DFT results

* DyCuOSe in P4/nmm: PBEsol+SOC (remark: not the ground state) density of states N(E) averaged over approximately EF ± 0.2 eV 1.600 states/eV per atom, largest atomic spin magnetic moment 4.672 μ_B, max. abs. orbital moment on a single atom 2.897 μ_B
* Hf2Cr3Ir in P63/mmc, No. 194, Ti substituting for Hf, 25% Ti: r2SCAN meta-GGA density of states N(E) averaged over approximately EF ± 0.4 eV 0.895 states/eV per atom